compound & symmetry & system & functional & remark & result \\
\hline
the D022 Al3Nb(112) / 7 atomic planes of Ta-terminated rock-salt TaN(111) / D022 Al3Nb(112) junction & - & listed from the bottom up, matched at 3:10:3 surface cells, strained by up to 1.4%, each crystal's close-packed rows turned from the last one's by 28° then 28°, the two leads aligned & PBEsol + Landauer transport & the same calculation in r2SCAN missed its lab check on sharp joins of pure metals; an idealized interface; sensitive to the cell, as the crystal has few channels; a lower structure may exist & resistance–area product (RA) 17.0 fΩ m²; average electron reflection coefficient 64.5 %; Landauer conductance per unit area 0.03804 ×10¹⁵ S/m² \\
wz-AlN with a cation-site In concentration of 33.3% & - & (0001) film, -3% biaxial strain, one Al32In16N48 SQS, single-domain & PBEsol & the same calculation in r2SCAN+rVV10 missed its lab check & d33,f (clamped film, out-of-plane) 2.24 pm/V \\
Si-transfer step from adsorbed SiN(CH3)2 to the Mo(110) surface, SiN(CH3)2* → N(CH3)2* + Si* & - & - & rev-vdW-DF2 & - & N-Si bond length in the transition state (breaking bond) 2.56 Å; magnitude of the imaginary frequency at the transition state in the rigid-slab approximation 175 cm^-1; net QTAIM charge on the adsorbate in the transition state -0.54 e; E_ZPE(TS) − E_ZPE(IS) -0.06 eV \\
the aqueous cleavage of the Si-N bond of Si(OH)2-NH in the ring Si(OH)2NH(SiH2NH) (a cluster model of silicon nitride) by acid hydrolysis with H3O⁺ & - & 3 further explicit waters, etchant at 1 mol/L, an alternative to the lowest path found, associative path & r²SCAN-D4/SMD//B3LYP-D4 & this method missed its lab check; the vibrations don't confirm a saddle; ωB97M-V's Si-N barriers are far below those from measured etch rates & Gibbs free energy of activation ΔG‡ at 25 °C for the greatest climb from the reactants or any previously reached minimum 11.7 kJ mol⁻¹ \\
tetragonal Ag2CaGe2 & No. 139 & - & RPBE + Boltzmann transport & the same calculation in r2SCAN missed its lab check & ρph along the a axis at 295 K 18.2 micro-ohm cm; electron-phonon resistivity at 295 K along [001] 9.01 micro-ohm cm; ρph,avg at 295 K (average over directions) 13.6 micro-ohm cm \\
amorphous Al2O3 with 7.2 OH/nm² & - & MoO2Cl2 adsorbed on a full inhibitor layer of butylamine (bound by BuNH2 + OH* → C4H10N* + H2O; 3.6 per nm²), 10 Pa gas pressure, 1.11 nm² cell & transition-state theory on HSE06-D3(BJ)//r²SCAN+rVV10 & not checked against measurements; one patch of a glass that a learned potential made; the slab has a lower form; with estimated vibrations & log10(θ) at adsorption-desorption equilibrium for the intact molecule, 400 °C, reactions ignored -5.2 \\
hydroxylated anatase TiO2(001) with 4.7 terminal OH/nm² & - & reaction O-H* + AlMe3 → O-AlMe2* + CH4 (first ligand exchange), surface cell area 1.28 nm² & transition-state theory on r²SCAN+rVV10 & this method missed its lab check on barriers & common logarithm of the rate constant in s⁻¹ for the adsorbed reactant to cross the barrier at 100 °C 9.2; common logarithm of the rate constant in s⁻¹ for the adsorbed reactant to cross the barrier at 200 °C 9.9; common logarithm of the rate constant in s⁻¹ for the adsorbed reactant to cross the barrier at 300 °C 10.4; common logarithm of the rate constant in s⁻¹ for the adsorbed reactant to cross the barrier at 400 °C 10.7 \\
a-InGaZnO (In:Ga:Zn = 1:3:2) & - & Zn atom (bonded to 4 O and 1 H; to 5 O without the defect; 2.11 Å from the defect) at an O vacancy holding two H (charge 0; as two H on metals; the missing O was bonded to 1 Ga and 3 Zn; nearest metals Ga at 1.8 Å, Zn at 2.0 Å, Zn at 2.2 Å, Zn at 2.2 Å and Ga at 3.0 Å) & r²SCAN & not checked against measurements; a learned potential made the glass; with the core hole its sign may differ & initial-state Zn 1s core-level binding energy shift relative to the Zn average in the defect-free film 0.74 eV; initial-state Zn 1s core-level binding energy shift relative to the same atom in the defect-free structure 0.90 eV \\
MgO & - & B–Ti defect pair (B_{Mg}–Ti_{Mg}), charge +2, C1 but nearly Cs symmetry, local vibrational mode: the 3rd highest of 4, mostly of atoms other than the defect's B & HSE06 at r²SCAN's lattice & its lab check passed, but had no case like this & mode frequency (harmonic) 881 cm^-1 \\
Si & - & substitutional Tl (Tl_{Si}), charge 0, spin 1/2, about C3v symmetry, nucleus: Si with 4 Si at 2.35 to 2.36 Å, 7.89 Å from the atom with the most spin, mean of 3 alike & HSE06 & probably depends on the cell's size; the isotropic part lacks core polarization & ²⁹Si Fermi contact term -2.07 MHz; ²⁹Si anisotropic hyperfine parameter b (with A∥ = a + 2b) -1.66 MHz \\
otherwise H-covered Si(001)-2×1 & - & reaction H* + Br* → HBr(g) (recombinative desorption) at the two atoms of one dimer (Si-H and Ge-Br), 2.36 nm² cell & r²SCAN+rVV10 & the saddle may be that of another motion & ZPE contribution to the activation energy -0.06 eV \\
gaseous LaOBr & - & name: bromooxolanthanum & binary-encounter-Bethe (BEB) theory on Hartree-Fock orbitals with an ωB97M-V threshold & not checked against measurements; Hartree-Fock's electronic state may differ from DFT's & peak total electron-impact ionisation cross-section 11.5 Å²; peak position of the electron-impact ionization cross section 68 eV \\
(1,5-cyclooctadiene)dimethylplatinum adsorbed on α-cristobalite SiO2(101) with 4.9 single silanols per nm² & - & molecular adsorption, coverage 0.61 nm⁻² & r²SCAN+rVV10 & - & deformation energy of the surface 0.20 eV; E_def(adsorbate) 0.03 eV; adsorbate-surface interaction energy E_int at the adsorbed geometry -1.18 eV; non-local dispersion part of the adsorption energy -0.45 eV \\
a-InGaZnO (In:Ga:Zn = 2:1:2) & - & Ga atom (neighbours O at 1.84, 1.85 and 1.89 Å; nearest metal Zn at 3.12 Å; 1.8 Å from the defect) with the most spin in its sphere at an O vacancy (charge +1; the missing O was bonded to 2 In, 1 Ga and 1 Zn; nearest metals Ga at 1.8 Å, Zn at 1.9 Å, In at 2.7 Å, In at 2.8 Å and Zn at 3.3 Å) & LAK on r²SCAN geometries & not checked against measurements; a learned potential made the glass; the isotropic part lacks core polarization; this form is never the stable one in HSE06 & isotropic hyperfine parameter for ⁶⁹Ga 907 MHz; smallest-magnitude ⁶⁹Ga A-tensor principal value 856 MHz; intermediate-magnitude principal value of the ⁶⁹Ga hyperfine tensor 857 MHz; principal value of A(⁶⁹Ga) with the largest magnitude 1006 MHz \\
TiN (100), bare & - & reaction HCOOH → CHO2* + H* (by C-H scission, on the surface's metal atoms), 1.16 nm² surface unit cell & r²SCAN+rVV10 & this method missed its lab check on barriers & activation energy Ea referenced to the adsorbed state 1.07 eV; apparent barrier (transition state vs. separated reactants) -0.10 eV \\
gas-phase dissociation 2-C4F8 → CF3CFCFCF2 + F & - & parent molecule: (E)-octafluoro-2-butene & ωB97M-V//ωB97X-D3(BJ) & not checked against measurements & bond dissociation energy D_0 4.85 eV \\
GaN & - & Ti replacing Ga (Ti_{Ga}), most stable geometry for each charge state & DD-r²SCAN & not checked against measurements & relaxation volume ΔV_rel of the 0 charge state 3.6 Å³; biaxial strain coefficient of the formation energy, (001) plane, tensile strain positive, charge state q = 0 -99 meV/%; lowest slope of formation energy vs. tensile strain among defect orientations, uniaxial stress along [100], charge 0 -40 meV/%; strain derivative of the defect formation energy for uniaxial stress along [100] (tensile strain positive), charge state 0, maximum over defect orientations -20 meV/% \\
W on Zr's site in a stack of orthorhombic Hf0.5Zr0.5O2 between W(001) electrodes with 6.0 more O per nm² & - & 2.6 Å from the electrode's outer plane at interface 1, at a site bonded to 7 O, 7.5×10¹³ per cm² & LAK & one site in one model; only its sign was checked against measurements & electron barrier shift (positive for an increase in effective work function) -0.03 eV \\
gaseous Rh(O2CH)2 & - & name: bis(formato)rhodium & ωB97M-V//ωB97X-D3(BJ) & - & Rh(4d) character of the hole left by vertical ionisation 84 %; O(2p) character of the hole left by vertical ionisation 15 %; root-mean-square (RMS) radius of the orbital from which the electron is removed in vertical ionization 1.2 Å \\
OH/NH-terminated β-Si3N4(0001) (6.0 OH/nm², 6.0 NH/nm²) & - & etch step (*N)2SiF2 + H2O(g) → (*N)SiF2(OH) + *NH (H2O breaking the Si-N back bond; once the site has reacted with 1 HF; the site also has a dative bond to *NH2), 1.50 nm² supercell & RPBE//r²SCAN+rVV10 & not checked against measurements; the surface is metastable, as it has a lower form & adsorption energy of the pre-reaction complex (negative if exothermic) -0.44 eV; reaction energy from separated reactants to product 0.77 eV \\
electron-impact cracking of ZnCl(NiPr2) gas to Zn(NiPr2)⁺ + Cl + 2e⁻ & - & - & r²SCAN-D4//ωB97X-D3(BJ) & not checked against measurements; a ground state's spin is unsure & thermodynamic threshold energy at 0 K 11.45 eV \\
gaseous Mo(PMe3)⁻ & - & sextet, anion of: (trimethylphosphine)molybdenum & r²SCAN-D4//ωB97X-D3(BJ) & the quartet is spin-contaminated, so the true gap may differ much & electronic energy gap (quartet minus sextet) 0.29 eV \\
bare C54-TiSi2(001) & - & reaction MoCl5 → MoCl4* + Cl* at a full inhibitor layer of acetic acid (bound by AcOH → C2H3O2* + H*; 3.2 per nm²), 1.57 nm² cell & optB88-vdW//r²SCAN+rVV10 & not checked against measurements; an unconfirmed saddle; the slab has a lower form & apparent barrier (transition state vs. separated reactants) -1.55 eV; activation energy Ea referenced to the adsorbed state 0.12 eV; TS energy on the inhibited surface relative to that on the uninhibited surface, each at its best site 5.25 eV \\
slab model of the tetragonal HfO2 (110) surface (P42/nmc, free-standing, 6 cation layers) & - & planes indexed using lattice constants 3.6, 3.6, 5.2 Å, after adsorption of 1 HF on each face of the 26 Å² cell & one-shot HSE06 on r²SCAN+rVV10 orbitals and geometries & not checked against measurements & total energy of the corresponding bulk phase relative to the bulk m-phase (P21/c) 155.5 meV per cation \\
thermal ALD of TiAl on Al-terminated γ-TiAl(110) from Ti(N(CH3)2)2Cl2, then Al(CH3CH(CH2)CH3)3 & - & doses: 10 Pa for 2 s then 100 Pa for 10 s, with 5 s purges & a mean-field microkinetic model on RPBE//rev-vdW-DF2 (worse than guessing on published processes) & this model missed its lab check; growth from the precursor alone may be false; the model has no sink for the precursor's carbon, so any that stays limits growth; saturation is unsure, as dense layers rebuild the surface; no growth of TiAl; that may be false, as this functional puts deposition too far uphill & net per-cycle Al growth at 400 °C 0.00 atoms/nm²; net per-cycle Ti growth at 400 °C 0.00 atoms/nm² \\
slab model of the tetragonal ZrO2 (100) surface (P42/nmc, free-standing, 8 cation layers) & - & clean surfaces, biaxial strain ε = -3%, indices of the 3.6 × 3.6 × 5.2 Å bulk cell & HSE06 on r²SCAN+rVV10 geometries & not checked against measurements; the film left that phase as it relaxed, and what it became depends on the search; the k-mesh can miss a band edge & E_vac − E_VBM averaged over both surfaces 7.11 eV; mean electron affinity of the two faces 2.41 eV; theoretical energy gap (counting any surface states) 4.70 eV \\
amorphous InZnO_x (In/Zn = 1/3) & - & O atom (of a hydroxyl; neighbours Zn at 1.99 Å (which has 4 O), Zn at 2.01 Å (4 O), Zn at 2.02 Å (4 O); H at 0.995 Å; 1.0 Å from the defect) at interstitial H (charge +1; as a hydroxyl; nearest metals Zn at 2.5 Å, Zn at 2.5 Å, Zn at 2.5 Å, Zn at 2.6 Å and Zn at 2.7 Å) & HSE06 ΔSCF on r²SCAN geometries & a learned potential made the glass; without the cell's charged background, about 0.2 eV higher per unit of positive charge & ΔEB(O 1s) with respect to the pristine-film O average 1.69 eV \\
a-InGaZnO4 (cooling rate 3 K/ps) & - & O atom (neighbours Ga at 1.80 Å (which has 4 O), Zn at 1.91 Å (4 O), In at 2.21 Å (5 O); 3.5 Å from the defect) at an O vacancy holding one H (charge -1; as H on metal; the missing O was bonded to 2 In and 1 Ga; nearest metals Ga at 1.5 Å, In at 1.8 Å, In at 2.3 Å, Zn at 3.1 Å and Zn at 3.2 Å) & HSE06 on r²SCAN geometries & such values missed their lab check; a learned potential made the glass; it may ionize in a larger cell; metals trap two of the electrons, and in HSE06 such forms are almost never as stable as charge +1; the sign means little, as η is near 1 & ¹⁷O quadrupolar coupling constant C_Q 4.89 MHz; EFG asymmetry parameter η 0.89 \\
amorphous In-Ga-Zn oxide (In:Ga:Zn = 1:1:2) & - & H atom (neighbours Zn at 1.53 Å (which has 3 O), In at 1.97 Å (5 O); nearest O at 2.52 and 2.65 Å) at interstitial H (charge -1; as H on metal; nearest metals Zn at 1.5 Å, In at 2.0 Å, In at 3.3 Å, Zn at 3.6 Å and In at 3.7 Å) & r²SCAN & such values missed their lab check, which had only other elements; a learned potential made the glass; usually not the lowest form at this charge; includes a lasting rearrangement of the glass & ²H C_Q 0.108 MHz; EFG asymmetry parameter η 0.05 \\
transition state of the gas-phase protolysis Ru(EtCp)2 + HCOOH → Ru(EtCp)(HCOO) + EtCpH & - & singlet path; EtCpH: 1-ethylcyclopentadiene & ωB97X-D3(BJ) & - & interatomic distance R(H-C) of the incipient bond 1.14 Å; MBO(H···C) for the bond being formed 0.81 \\
near-interfacial V_O defect containing 2 added H atoms, a-HfO2 on a-InGa3Zn2O8 & - & z = 1.0 Å into amorphous HfO2, with z = 0 at interface 1 & TASK & one site in one model; one charge is only metastable; the passivant doesn't stay bonded at the defect; includes a wider rearrangement of the stack; the same calculation in HSE06 missed its lab check & trap energy ET − EV for the +4/+3 transition, with respect to the a-InGa3Zn2O8 valence band 4.11 eV \\
gaseous Mo(NtBu)2Me⁺ & - & cation of: bis(tert-butylimido)(methyl)molybdenum & ωB97M-V//ωB97X-D3(BJ) & - & spin degeneracy of the electronic ground state 1 \\